DFT results

NbInS2 (P-6m2, hexagonal)
functional: DFT (PBE)
lowest zone-center optical phonon frequency (negative if imaginary): 20.72 1/cm

CsCdClI2 (Pmmm, orthorhombic)
functional: PET-OMat-S (machine-learned potential)
lowest zone-center optical phonon frequency (negative if imaginary): 18.24 1/cm

Fe5Co4Pt (P4/mmm, tetragonal)
functional: SevenNet-0 (machine-learned potential)
remark: doubtful: it relaxed to a cell whose proportions differ from the given one's by over 8%
lowest zone-center optical phonon frequency (negative if imaginary): 46.26 1/cm

GeSi3 (P2/m, monoclinic), +2.4% (001) biaxial strain, out-of-plane dimension fixed
functional: DFT (r2SCAN)
lowest zone-center optical phonon frequency (negative if imaginary): 90.19 1/cm

SnSi4C5 (P3m1, trigonal)
functional: DFT (PBEsol)
lowest zone-center optical phonon frequency (negative if imaginary): 102.4 1/cm

defect chalcopyrite CdAl2S4 (I-4), at 4 GPa
functional: DFT (PBEsol)
lowest zone-center optical phonon frequency (negative if imaginary): 88.74 1/cm
mean high-frequency relative permittivity: 5.641
orientationally averaged refractive index in the long-wavelength limit: 2.375
birefringence (ne − no): -0.028

CaCdSi2O6 (C2/c)
functional: DFT (r2SCAN)
lowest zone-center optical phonon frequency (negative if imaginary): 77.22 1/cm
mean high-frequency relative permittivity: 3.036
orientationally averaged refractive index in the long-wavelength limit: 1.742

hexagonal-diamond Ge
functional: SCAN
lowest zone-center optical phonon frequency (negative if imaginary): 54.34 1/cm

scheelite-type NaO4I (I41/a, tetragonal)
functional: PBEsol+D3
lowest zone-center optical phonon frequency (negative if imaginary): 97.19 1/cm

Al2AsSb (R3m, rhombohedral), applied [1-100]–[0001] shear of +4.5%
functional: PET-OMAD-S (machine-learned potential)
lowest zone-center optical phonon frequency (negative if imaginary): 58.40 1/cm

Hf2GeO6 (Immm, orthorhombic)
functional: DFT (PBE)
lowest zone-center optical phonon frequency (negative if imaginary): -286.5 1/cm

SnSi2O6 (C2), -1.5% uniaxial strain along [100]
functional: DFT (PBEsol)
lowest zone-center optical phonon frequency (negative if imaginary): 111.3 1/cm

CdI2-type SnSe2, ε_[1-100] = -2.25%, uniaxial
functional: PET-OMat-S+D3(BJ) (machine-learned potential)
lowest zone-center optical phonon frequency (negative if imaginary): 120.0 1/cm

Zr4V4W3Re (C2/m, monoclinic)
functional: PET-OMat-S (machine-learned potential)
lowest zone-center optical phonon frequency (negative if imaginary): 89.10 1/cm

LaAu (Cmcm, orthorhombic), (001) plane strained biaxially by +0.5%
functional: DFT (PBEsol)
lowest zone-center optical phonon frequency (negative if imaginary): 59.46 1/cm

In2Ga3AlSb6 (P3m1)
functional: DFT (PBEsol)
lowest zone-center optical phonon frequency (negative if imaginary): 25.04 1/cm

Na2AuScF6 (Fm-3m)
functional: DFT (PBEsol)
lowest zone-center optical phonon frequency (negative if imaginary): -131.2 1/cm

Ge3Si (C2/m, monoclinic), ε_[001] = +1%, uniaxial
functional: DFT (r2SCAN)
lowest zone-center optical phonon frequency (negative if imaginary): 68.48 1/cm

Sc4InAlN6 (C2/m)
functional: PET-OMat-S (machine-learned potential)
lowest zone-center optical phonon frequency (negative if imaginary): 124.3 1/cm

Ti2WAl5 (Pmm2)
functional: PET-OMAD-S (machine-learned potential)
lowest zone-center optical phonon frequency (negative if imaginary): 139.9 1/cm

orthorhombic SiS2
functional: PBE+D3(BJ)
lowest zone-center optical phonon frequency (negative if imaginary): 85.06 1/cm

WMoO6 (P4mm, tetragonal), 3 GPa
functional: DFT (PBE)
lowest zone-center optical phonon frequency (negative if imaginary): -680.6 1/cm

InGaN2 (P3m1, trigonal), ε_[11-20] = -0.5%, uniaxial
functional: MACE-MPA-0 (machine-learned potential)
lowest zone-center optical phonon frequency (negative if imaginary): 100.7 1/cm

GeS2, atomically thin sheet, +0.8% in-plane biaxial strain
functional: DFT (PBEsol)
lowest zone-center optical phonon frequency (negative if imaginary): 120.8 1/cm

PtCuNi (F-43m, cubic)
functional: EAM (force field)
lowest zone-center optical phonon frequency (negative if imaginary): 171.1 1/cm

rutile SnO2 (P42/mnm)
functional: RPBE
lowest zone-center optical phonon frequency (negative if imaginary): 114.1 1/cm

WMo2 (P-3m1)
functional: PET-OMat-S (machine-learned potential)
lowest zone-center optical phonon frequency (negative if imaginary): 174.7 1/cm

Na2TlIn (F-43m, cubic)
functional: DFT (PBE)
lowest zone-center optical phonon frequency (negative if imaginary): 72.24 1/cm

NaTe2O6 (Fd-3m)
functional: DFT (r2SCAN)
lowest zone-center optical phonon frequency (negative if imaginary): -87.84 1/cm

HfTiB2 (Pmc21, orthorhombic)
functional: PET-MAD-S 1.6 (machine-learned potential)
lowest zone-center optical phonon frequency (negative if imaginary): 133.2 1/cm

WMoO4 (P-6m2, hexagonal), ε_[1-100] = -0.5%, uniaxial
functional: PET-MAD-S 1.6+D3(BJ) (machine-learned potential)
lowest zone-center optical phonon frequency (negative if imaginary): 22.75 1/cm

wurtzite GaN (P63mc, hexagonal), (11-20) plane strained biaxially by +3%
functional: DFT (PBEsol)
lowest zone-center optical phonon frequency (negative if imaginary): 150.8 1/cm